First-principles data

According to HSE06, silicon at the gallium position in rhombohedral Mg2PtGaO6 (R3, #146) (1/4 substitution) has a substitution energy of -3.7 eV.

At the HSE06 level, molybdenum at the manganese position in cubic TiMnCoSn (F-43m, #216) (1/8 substitution) (remark: doubtful: it includes the strain energy of another functional's geometry) shows a substitution energy of 0.1 eV.

At the r2SCAN+D3(BJ) level, arsenic at the scandium position in monoclinic wolframite scandium niobate (1/4 substitution) shows a substitution energy of 7.9 eV.

At the HSE06 level, copper at the cobalt position in hexagonal Zr5CoPb3 (P63/mcm, #193) (1/4 substitution) shows a substitution energy of -0.4 eV.

At the PBEsol level, In substituting for Pd (site 2 of 3) in Zr3Pd4 (R-3) (1 in 16) shows a substitution energy of 0.9 eV.

According to WC, tin at the zinc position in stannite-type Cu2ZnGeTe4 (1/4 substitution) (remark: doubtful: it includes the strain energy of another functional's geometry) has a substitution energy of 0.8 eV.

According to r2SCAN+rVV10, vanadium at the arsenic position (site 3 of 4) in monoclinic AsS2 (P21, #4) (1/8 substitution) has a substitution energy of -1.4 eV.

According to optB88-vdW, phosphorus at the gallium position in hexagonal InGaO3 (1/6 substitution) (remark: doubtful: it includes the strain energy of another functional's geometry) has a substitution energy of 2.8 eV.

At the PBEsol level, sodium at the niobium position in cubic perovskite BaNbO3 (Pm-3m, #221) (1/8 substitution) (remark: doubtful) shows a substitution energy of 1.1 eV.

According to r2SCAN+SOC, hafnium at the titanium position in tetragonal Ti2Te (I4/mmm, #139) (1/18 substitution) (remark: doubtful: it includes the strain energy of another functional's geometry) has a substitution energy of 0.3 eV.

According to HSE06, P substituting for Se in Pd5Se2 (P-1) (1 in 8) (remark: doubtful: it includes the strain energy of another functional's geometry) has a substitution energy of -1.1 eV.

At the HSE06 level, indium at the lead position (5-fold site) in orthorhombic Pb3CdS4 (Imm2, #44) (1/9 substitution) (remark: doubtful: it includes the strain energy of another functional's geometry) shows a substitution energy of 0.5 eV.

At the BEEF-vdW level, antimony at the tin position (next to 3 S and 3 Se) in monoclinic Sn3PtS4Se4 (Pm, #6) (1/6 substitution) shows a substitution energy of 0.9 eV.

According to PBEsol, bismuth at the silicon position (site 2 of 4) in monoclinic ordered Sn0.2Si0.8 (C2/c, #15) (1/24 substitution) (remark: doubtful) has a substitution energy of 1.0 eV.

At the r2SCAN level, chlorine at the sulfur position in tetragonal uranium oxysulfide (UOS) (P4/nmm, #129) (1/8 substitution) (remark: doubtful: it includes the strain energy of another functional's geometry) shows a substitution energy of -0.2 eV.

At the HSE06 level, S substituting for O (site 1 of 9) in breyite (CaSiO3) (P-1) (1 in 36) (remark: doubtful: it includes the strain energy of another functional's geometry) shows a substitution energy of 3.9 eV.